Computed values

Within PBEsol, Ca6ZnGa (space group I4/mmm) is found to have a density of states within about 0.2 eV of the Fermi level of 0.760 states/eV per atom, a shear modulus (Hill average) of 17.25 GPa, a Young's modulus (Hill average) of 42.13 GPa, an elastic constant C11 of 46.97 GPa, an elastic constant C12 of 13.11 GPa and an elastic constant C13 of 17.65 GPa.